Computed values

| formula | case | functional | remark | result |
|---|---|---|---|---|
| clean TiN(100) | surface Ti atom (bonded to 5 N, and to Cl of the adsorbate; 0.1 Å below the adsorbate-free surface's top heavy atom; one of 4 alike) beside the adsorbed product of the step Si2Cl6 → SiCl3* + SiCl3* (SiCl3 = trichlorosilyl), surface coverage 0.86 nm⁻² | RPBE ΔSCF on r2SCAN+rVV10 geometries | its lab check passed, but had no case like this; its calibration, in a metal, may not carry over; the product may have lower forms | EB(Ti 2p3/2) (EF = 0, calibrated to one experimental line) 454.93 eV |
| hydroxylated anatase TiO2(001), with 4.7 terminal OH per nm² | surface Ti atom (bonded to 5 O and H; 1.7 Å below the adsorbate-free surface's top heavy atom) beside intact adsorbed trisilylamine, coverage 0.78 per nm² | PBEsol ΔSCF on r2SCAN+rVV10 geometries | its lab check passed, but had no case like this; the real surface's full reconstruction is left out; its calibration, in a metal, may not carry over; less sure for a transition metal in a compound | Ti 2p3/2 core ionization energy (relative to the vacuum level of the surface with no adsorbate, calibrated using one experimental peak) 462.96 eV |